DFT results

B5P2AsSb2 in #44 by PET-OMAD-S+D3(BJ) (machine-learned potential) → volume 14 Å³ per atom
YbAu2 in I4/mmm, Ta substituting for Yb, 1 in 9 by r2SCAN-L (remark: doubtful: it includes the strain energy of another functional's geometry) → substitution energy 3.0 eV
BiScSrBaO6 in #146 by DFT-PBEsol → highest zone-centre vibration of the computed cell 691.2 cm⁻¹
intermetallic VFeGa, thin (110)-oriented layer, about 10 Å thick, with Al for the outermost Ga by DFT (r2SCAN) (remark: doubtful) → magnetic moment 0.2 μB per atom
intermetallic NbMnPd14 in #123, indium substituting for palladium (site 1 of 5), 1 in 28 by DFT (r2SCAN) → density of states within about 0.4 eV of the Fermi level 0.856 states/eV per atom, spin polarisation near the Fermi level -5.57 %, net spin moment of the cell 9.523 μB, largest spin moment on one atom 4.112 μB
intermetallic Ti3CuAl2 in #10, (001) face, 20.5 Å film by hybrid DFT (HSE06) (remark: doubtful: it includes the strain energy of another functional's geometry) → surface energy 1.9 J/m²
ordered Ba0.25Sr0.75Po in #221 by PET-MAD-S 1.6 (machine-learned potential) → bulk modulus 33 GPa
HfWSi in Pnma by DFT-PBEsol → density of states within about 0.4 eV of the Fermi level 0.402 states/eV per atom